DFT results

| crystal | space group | functional | wavelength (dip in reflectance) [nm] | reflectance (dip in reflectance) [%] |
|---|---|---|---|---|
| tetragonal Ca$_{2}$AgAu$_{4}$Si$_{3}$ | No. 115 | r²SCAN | 740 | 52 |
| cubic Ba$_{2}$Ca$_{6}$Rh | No. 225 | r²SCAN | 660 | 50 |
| MgAgSn2 | P4/mmm | r²SCAN | 660 | 64 |
| orthorhombic Sr$_{3}$Pt$_{2}$Au$_{2}$Ge$_{4}$ | No. 71 | r²SCAN | 610 | 46 |